Simulation summary

Task: estimate the r2SCAN result for YScNiZn (F-43m).
Answer: real part of the dielectric function at 633 nm 1.1 and imaginary part of the relative permittivity at 633 nm 9.8

Q: What does r2SCAN give for Rb3Zn2PdF9 (P-3m1)?
A: The mean Pd spin moment together with the spin it induces in its surroundings is 2 μB.

Task: estimate the r2SCAN result for Au2Pb (Fd-3m).
Answer: mean Bader effective charge Q_B of Au -0.29 e and mean Bader effective charge Q_B of Pb 0.58 e

Task: estimate the r2SCAN+rVV10 result for Sn4Te3S (R-3m).
Answer: E_f -0.30 eV/atom